Computed values

the insertion of BCl into H3Si-Br by OrbMol (a learned potential, on PBE0 structures) -> precursor complex binding energy 5.67 kJ/mol, insertion TS energy relative to isolated reactants 19.79 kJ/mol, Δ_rE -222.59 kJ/mol